DFT results

compound	case	theory	remark	charge state with minimum formation energy at the InP VBM [e]	equilibrium charge state with E_F at the conduction band edge of InP [e]
an O vacancy with added H near the interface of Al2O3 on In-terminated InP(001)	0.1 Å into the amorphous Al2O3 from interface 1, the upper cation-terminated (001) face of InP against Al2O3	r2SCAN	one site in one model; shallow levels aren't counted; the passivant doesn't stay bonded at the defect; a nearby site is lower; a lower state of another sort isn't counted; includes a wider rearrangement of the stack	3	1